DFT results

HSE06 ΔSCF on r2SCAN+rVV10 geometries predicts that a C atom (in C5HF6O2, which has no bond to the surface; bonded to 3 F and C; one of 2 alike) of reacted hexafluoroacetylacetone (enol) (split into C5HF6O2 (with no bond to the surface) and H (on N)) on (0001) face of AlN with three quarters of its outermost aluminum atoms bound to NH2 and the remainder to NH3 (θ = 1.00 nm⁻²) (remark: not checked against measurements; the slab has an unscreened polarization field; other products may be lower) has a C 1s binding energy shift relative to gas-phase Hhfac (C bonded to 3 F and C, at 1.34, 1.34, 1.34 and 1.52 Å from its heavy neighbors) of -3.23 eV. HSE06 ΔSCF on r2SCAN+rVV10 geometries predicts that a C atom (bonded to 3 H and Si; one of 3 alike) of intact adsorbed SiMe3(NMe2) on clean Ge(100)-p(2×2) surface with asymmetric dimers (θ = 0.78 nm⁻²) (remark: not checked against measurements) has a ΔBE(C 1s) vs. C bonded to 3 H and 1 Si in Me3SiNMe2(g) of -0.17 eV. PBEsol ΔSCF on r2SCAN+rVV10 geometries gives a C atom (in C4H10Ga; bonded to 2 H, C and Ga, and to Mo of the surface) of reacted GaEt3 (split into C4H10Ga (on Mo) and C2H5 (on Mo)) on adsorbate-free Mo(110) (θ = 0.89 nm⁻²) (remark: not checked against measurements; other products may be lower) a core-level C 1s binding-energy shift (relative to C bonded to 2 H, C and Ga in gaseous GaEt3, after adding the adsorbate-free surface's work function) of -1.04 eV. PBEsol ΔSCF on r2SCAN+rVV10 geometries predicts that a C atom (bonded to 3 H and C) of intact adsorbed butanal on OH-terminated m-HfO2(-111) (terminal OH: 2.3 nm⁻², bridging OH: 2.3 nm⁻²) (θ = 0.76 nm⁻²) (remark: not checked against measurements; a bond of the surface opens) has a core-level C 1s binding-energy shift (relative to C bonded to 3 H and C in gaseous butanal) of -1.07 eV. PBEsol ΔSCF on r2SCAN+rVV10 geometries predicts that a C atom (in C9H24NO3Si, which has no bond to the surface; bonded to 2 H, N and C) of reacted (3-aminopropyl)triethoxysilane (turned into C9H24NO3Si (with H from the slab, with no bond to the surface)) on Ru(0001) fully covered with fcc-site H (θ = 0.63 nm⁻²) (remark: not checked against measurements; other products may be lower; the hole is probably overscreened in this small cell) has a core-level C 1s binding-energy shift (relative to C bonded to 2 H, N and C in gaseous APTES, after adding the adsorbate-free surface's work function) of 1.31 eV. HSE06 ΔSCF on r2SCAN geometries predicts that Al-site C (C_Al) in corundum (alumina) (charge -1, atom: C with 3 O at 1.50 Å and 1 Al at 2.10 Å, part of the defect) (remark: such values missed their lab check) has a C 1s BE shift referenced to the carbon-on-aluminum defect with charge +1 of -4.89 eV. RPBE ΔSCF on r2SCAN+rVV10 geometries predicts that a C atom (in C5H2F5O2; bonded to 2 F and C) of reacted hexafluoroacetylacetone (enol) (split into C5H2F5O2 (on Ti) and F (on Ti)) on clean (100) surface of TiN (θ = 0.86 nm⁻²) (remark: not checked against measurements; other products may be lower) has a core-level C 1s binding-energy shift (relative to C bonded to 3 F and C in gaseous Hhfac, 1.34, 1.34, 1.34 and 1.52 Å from its heavy neighbours, after adding the adsorbate-free surface's work function) of -7.54 eV. PBEsol ΔSCF on r2SCAN+rVV10 geometries predicts that a C atom (bonded to 3 H and C; one of 2 alike) of intact adsorbed acetylacetone (enol) on bare monoclinic ZrO2(-111) (coverage 0.75 per nm²) (remark: not checked against measurements; at best metastable, as a reacted form is lower) has a ΔEB(C 1s) relative to C bound to 3 H and C (non-H neighbor at 1.50 Å) in the free Hacac molecule of -1.05 eV. PBEsol ΔSCF on r2SCAN+rVV10 geometries gives a C atom (in a molecule with no bond to the surface; bonded to H, C and 2 Co) of intact adsorbed dicobalt hexacarbonyl tert-butylacetylene on non-crystalline SiO2 carrying 4.1 OH per nm² of surface (θ = 0.69 nm⁻²) (remark: not checked against measurements; one small patch, and a learned potential made the glass; the surface is metastable, as it has a lower form) a core-level C 1s binding-energy shift (relative to C bonded to H, C and 2 Co in gaseous CCTBA) of -0.64 eV. PBEsol ΔSCF on r2SCAN+rVV10 geometries gives a C atom (in a molecule with no bond to the surface; bonded to 3 H and C; one of 2 alike) of intact adsorbed Ru(EtCp)2 on non-crystalline InGaZnO4 carrying 6.9 OH per nm² of surface (θ = 0.86 nm⁻²) (remark: not checked against measurements; one small patch, and a learned potential made the glass; the surface is metastable, as it has a lower form) a core-level C 1s binding-energy shift (relative to C bonded to 3 H and C in gaseous Ru(EtCp)2) of -0.84 eV. HSE06 ΔSCF on r2SCAN geometries gives N-site C next to Si-site Ti (C_N–Ti_Si) in β-silicon nitride (No. 176) (charge -1, on the N site with 3 Si at 1.73 to 1.74 Å, atom: C with 2 Si at 1.75 Å and 1 Ti at 1.86 Å, part of the defect) (remark: such values missed their lab check) a C 1s BE shift referenced to the carbon-on-silicon defect with charge 0 of -9.01 eV. r2SCAN ΔSCF on r2SCAN+rVV10 geometries gives a C atom (bonded to H, N and C, and to Si of the surface) of intact adsorbed pyrrole on clean CoSi2(111) surface with Si–Co–Si trilayer termination (θ = 0.91 nm⁻²) (remark: not checked against measurements) a core-level C 1s binding-energy shift (relative to C bonded to H, N and C in gaseous pyrrole, after adding the adsorbate-free surface's work function) of -0.05 eV, an initial-state part of the C 1s shift (relative to C bonded to H, N and C in gaseous pyrrole, after adding the adsorbate-free surface's work function) of 2.48 eV and a final-state (screening) part of the C 1s shift (relative to C bonded to H, N and C in gaseous pyrrole, after adding the adsorbate-free surface's work function) of -2.53 eV. RPBE ΔSCF on r2SCAN+rVV10 geometries gives a C atom (in C2H5S; bonded to 2 H, C and S) of the adsorbed product of the step EtSH → SEt* + H* (EtSH dissociates at a bond to H) on bare W(110) (coverage 0.88 per nm²) (remark: not checked against measurements; the product may have lower forms) a core-level C 1s binding-energy shift (relative to C bonded to 2 H, C and S in gaseous EtSH, after adding the adsorbate-free surface's work function) of -1.87 eV. r2SCAN ΔSCF on r2SCAN+rVV10 geometries gives a C atom (in CH3; bonded to 3 H, and to Si of the surface) of reacted CH2 (turned into CH3 (with H from the slab, on Si)) on hydrogen-passivated Si(100)-2×1 surface with a single H on every dimer atom (θ = 0.85 nm⁻²) (remark: not checked against measurements; other products may be lower) a C 1s chemical shift referenced to the carbon atom bonded to 4 H in the free CH4 molecule of -2.07 eV, an initial-state contribution to the C 1s core-level shift relative to C bonded to 4 H in gas-phase CH4 of 0.68 eV and a screening term in ΔEB(C 1s) relative to C bound to 4 H in CH4(g) of -2.75 eV. r2SCAN ΔSCF on r2SCAN+rVV10 geometries predicts that a C atom (bonded to 3 C and Ru; one of 2 alike) of intact adsorbed Ru(EtCp)2 on Ir(111)-(2×2) with 0.25 ML of O in fcc sites (θ = 0.98 nm⁻²) (remark: not checked against measurements; partly dissociated, with a bond stretched by over 18%; the hole is probably overscreened in this small cell) has a core-level C 1s binding-energy shift (relative to C bonded to 3 C and Ru in gaseous Ru(EtCp)2, after adding the adsorbate-free surface's work function) of 0.72 eV and a final-state (screening) part of the C 1s shift (relative to C bonded to 3 C and Ru in gaseous Ru(EtCp)2, after adding the adsorbate-free surface's work function) of -1.41 eV. RPBE ΔSCF on r2SCAN+rVV10 geometries gives a C atom (in C6H15InN; bonded to 3 H and N; one of 2 alike) of reacted (3-dimethylaminopropyl)dimethylindium (split into C6H15InN (on Cu) and CH3 (on Cu)) on adsorbate-free Cu(111) (θ = 1.14 nm⁻²) (remark: not checked against measurements; other products may be lower) a core-level C 1s binding-energy shift (relative to C bonded to 3 H and N in gaseous InMe2(dmp), after adding the adsorbate-free surface's work function) of -1.27 eV. r2SCAN ΔSCF on HSE06 geometries gives a C atom (bonded to 1 H at 1.09 Å and 3 Si at 1.86 Å; 0.8 Å into the 4H-SiC from the interface at the C face (000-1) of 4H-SiC) in a stack of SiO2 on the polar planes of SiC (4H polytype) (remark: atoms' shifts narrowly missed their lab check; one small model of the interface) an EB − ⟨EB⟩ for C 1s (average taken inside the 4H-SiC) of 0.21 eV. r2SCAN ΔSCF on r2SCAN+rVV10 geometries predicts that a C atom (in CH3; bonded to 3 H, and to 2 Ru of the surface) of reacted SiMe3(NHSiMe3) (split into C5H16NSi2 (on Ru) and CH3 (on Ru)) on bare RuAl(110) (coverage 1.00 per nm²) (remark: not checked against measurements; other products may be lower) has a core-level C 1s binding-energy shift (relative to C bonded to 3 H and Si in gaseous SiMe3(NHSiMe3), after adding the adsorbate-free surface's work function) of -1.04 eV, an initial-state part of the C 1s shift (relative to C bonded to 3 H and Si in gaseous SiMe3(NHSiMe3), after adding the adsorbate-free surface's work function) of 2.13 eV and a final-state (screening) part of the C 1s shift (relative to C bonded to 3 H and Si in gaseous SiMe3(NHSiMe3), after adding the adsorbate-free surface's work function) of -3.17 eV. r2SCAN ΔSCF on r2SCAN+rVV10 geometries predicts that a C atom (bonded to 3 H and C; one of 2 alike) of intact adsorbed iPrOH on clean C54-TiSi2(001) slab (θ = 0.64 nm⁻²) (remark: not checked against measurements; the thin slab distorts; the surface is metastable, as it has a lower form; the hole is probably overscreened in this small cell) has a core-level C 1s binding-energy shift (relative to C bonded to 3 H and C in gaseous iPrOH, after adding the adsorbate-free surface's work function) of -0.76 eV and a final-state (screening) part of the C 1s shift (relative to C bonded to 3 H and C in gaseous iPrOH, after adding the adsorbate-free surface's work function) of -1.71 eV. RPBE ΔSCF on r2SCAN+rVV10 geometries predicts that a C atom (in CO; bonded to O, and to Ni of the surface) of reacted Mo(CO)6 (split into C5MoO5 (on Al and Ni) and CO (on Ni)) on clean (110) surface of NiAl (θ = 1.08 nm⁻²) (remark: not checked against measurements; other products may be lower) has a chemical shift ΔEb of the C 1s photoelectron line after adding the work function of the surface without adsorbates, taking C attached to O and Mo in gas-phase Mo hexacarbonyl as zero of -2.48 eV.